First-principles data

According to DFT-HSE06, LaSc3Te6 (P21/m) has an enthalpy of formation of -1.5 eV per atom.

At the DFT-r2SCAN level, TaNb2In (Cmmm) shows an enthalpy of formation of 0.0 eV per atom.

According to DFT-r2SCAN, Fe8Zn (I4/mmm) has an enthalpy of formation of 0.0 eV per atom.

According to HSE06+D3, ordered InSb0.5As0.5 (I-42d) has an enthalpy of formation of -0.2 eV per atom.

According to DFT-r2SCAN, Sc2VCo3 (R-3m) has an enthalpy of formation of -0.2 eV per atom.

According to DFT-r2SCAN, DyMnGe (Pnma) has an enthalpy of formation of -0.7 eV per atom.

At the DFT-HSE06 level, LaInO (P4/nmm) shows an enthalpy of formation of -2.1 eV per atom.

At the DFT-HSE06 level, K2ZnO2 (Ibam) shows an enthalpy of formation of -1.3 eV per atom.

According to DFT-r2SCAN, ordered Hf0.8Zr0.2N (R3m) has an enthalpy of formation of -1.9 eV per atom.

According to DFT-r2SCAN, BaZnGa (P-6m2) has an enthalpy of formation of -0.4 eV per atom.

At the r2SCAN+rVV10 level, Th2NiC2 (I4/mmm) shows an enthalpy of formation of -0.5 eV per atom.

At the DFT-r2SCAN level, Co3Be2B (Cmcm) shows an enthalpy of formation of -0.2 eV per atom.